Calculated properties

Si, Zn_Si-C_Si pair, charge 0, spin 1, about C3v symmetry, nucleus: Si with 4 Si at 2.35 to 2.37 Å, 2.35 Å from the atom with the most spin, mean of 3 alike by DD-PBE0 on HSE06 geometries (remark: the isotropic part lacks core polarization) -> isotropic ²⁹Si hyperfine coupling a 3.08 MHz, axial ²⁹Si hyperfine coupling b (A∥ = a + 2b) -0.62 MHz